crystal; system; theory; remark; result
SiH3SiH2SiH2 adsorbed on Si-terminated C54-TiSi2(111) precovered with 5.9 I per nm²; 1.36 nm² cell; RPBE//rev-vdW-DF2; "the same calculation in rev-vdW-DF2 missed its lab check on clean surfaces; the surface itself rearranges; an adsorbed state may be short-lived; the layer has a lower arrangement that the search missed"; "formation energy (against SiH4(g) and H2(g)) 0.99 eV; change in adsorption energy from the clean surface (positive if weaker) 0.57 eV"
Hf_Al near the a-HfO2/a-Al2O3 interface; 0.4 Å into the amorphous Al2O3 from interface 1, at a site bonded to 5 O, Fermi level at the VBM of amorphous HfO2, against hcp Hf and fcc Al; HISS; "one site in one model; not converged with the cell's size; a hybrid's energy for a metal is a doubtful reference; not checked against measurements"; "formation energy (charge +1) -3.82 eV; formation energy (charge 0) 1.22 eV; formation energy (charge -1) 6.37 eV"
adsorbed CF3C(O)O on Ir(100); -; rev-vdW-DF2; this method missed its lab check; formation energy (against H2O(g), CH4(g), HF(g) and H2(g)) 3.63 eV
CH3CCHCCH3 on Al/Cu-terminated θ-CuAl2(101); -; rev-vdW-DF2; "this method missed its lab check; the surface itself rearranges"; formation energy (against CH4(g) and H2(g)) 4.92 eV
H_i near the a-Y2O3/a-SiO2 interface; 1.3 Å into the amorphous SiO2 from interface 1, bonded to 1 O at charge +1, bonded to 1 Si at charge -1, Fermi level at the VBM of amorphous Y2O3, against H2 molecules; HISS; "one site in one model; includes a wider rearrangement of the stack; not converged with the cell's size; not checked against measurements"; formation energy (charge -1) 3.80 eV
Si_In near the a-HfO2/a-In3GaZn2O8 interface; 0.4 Å into the amorphous In3GaZn2O8 from interface 2, at a site bonded to 6 O, Fermi level at the VBM of amorphous In3GaZn2O8, against Si and tetragonal In; r²SCAN; "one site in one model; includes a wider rearrangement of the stack; not converged with the cell's size; not checked against measurements"; formation energy (charge +1) -4.09 eV
O_i near the a-Al2O3/a-InGa3Zn2O8 interface; 4.4 Å into the amorphous InGa3Zn2O8 from interface 1, bonded to 1 In + 2 O at charge +2, bonded to 1 Ga + 1 In + 1 Zn at charge -2, Fermi level at the VBM of amorphous InGa3Zn2O8, against O2 molecules; HISS; "one site in one model; the defect moves or rebonds away from this site; its depth differs with its charge; not checked against measurements"; "formation energy (charge -1) 3.46 eV; formation energy (charge -2) 5.22 eV"
CHOH adsorbed on Mo(110) already carrying 2.9 (CH3)3CN adsorbates per square nanometre; 1.75 nm² cell; r2SCAN+rVV10//rev-vdW-DF2; the same calculation in rev-vdW-DF2 missed its lab check on clean surfaces; formation energy (against CH4(g), H2O(g) and H2(g)) 1.24 eV
SiCl2OC(CH3)(CHC(CH3)(O)) adsorbed on Co/Si-terminated CoSi2(110); -; rev-vdW-DF2; this method missed its lab check; formation energy (against CH4(g), H2O(g), SiH4(g), HCl(g) and H2(g)) 0.92 eV
adsorbed Al(CH3)F on Rh(100); -; r2SCAN+rVV10//rev-vdW-DF2; the same calculation in rev-vdW-DF2 missed its lab check; formation energy (against Al(s), CH4(g), HF(g) and H2(g)) -3.01 eV
CH2NC on Ni-terminated δ-Ni2Si(100) (b < a < c setting) with 15.3 Si nm⁻² preadsorbed; 1.05 nm² cell; r2SCAN+rVV10//rev-vdW-DF2; the same calculation in rev-vdW-DF2 missed its lab check on clean surfaces; "formation energy (against CH4(g), NH3(g) and H2(g)) 3.57 eV; change in adsorption energy from the clean surface (positive if weaker) -0.03 eV"
H interstitial near the Si(001) interface with HfSiO4; 0.2 Å into the amorphous HfSiO4 from interface 1, the upper (001) face of Si against HfSiO4, bonded to 1 Hf + 1 Si at charge +1, bonded to 1 Si at charge -1, Fermi level at the VBM of Si, against H2 molecules; HISS; "one site in one model; its rebonding leaves an atom further out short of a bond; not checked against measurements"; formation energy (charge 0) 1.09 eV
SiH3 adsorbed on Si-terminated IrSi(011) (axes b < a < c) precovered with 5.7 F per nm²; 1.57 nm² cell; r2SCAN+rVV10//rev-vdW-DF2; "the same calculation in rev-vdW-DF2 missed its lab check on clean surfaces; the surface itself rearranges; the layer rearranges into a lower form than its reference; an adsorbed state may be short-lived"; formation energy (against SiH4(g) and H2(g)) -1.81 eV
V_O defect in amorphous In-Nb oxide, In/Nb = 5/1; mean over sites, Fermi level at the conduction band minimum, against ½O2; HISS; "a learned potential made the glass; not checked against measurements; single trapped electrons weren't searched, and may be lower in hybrids"; formation energy (charge +2) 4.02 eV
V_In near the Al2O3/In-terminated InP(001) interface; 3.5 Å into the InP from interface 1, the upper cation-terminated (001) face of InP against Al2O3, at a site bonded to 4 P, Fermi level at the VBM of InP, against tetragonal In; HISS; "one site in one model; a hybrid's energy for a metal is a doubtful reference; not checked against measurements"; "formation energy (charge -2) 6.45 eV; formation energy (charge -3) 7.85 eV"
near-interfacial N_i defect in a SiO2/Si3N4 stack; 1.2 Å into the amorphous SiO2 from interface 1, bonded to 1 N at charge +3, bonded to 3 Si at charge -3, Fermi level at the VBM of amorphous Si3N4, against N2 molecules; r²SCAN; "one site in one model; includes a wider rearrangement of the stack; the defect moves or rebonds away from this site; not converged with the cell's size; not checked against measurements"; formation energy (charge -3) 7.54 eV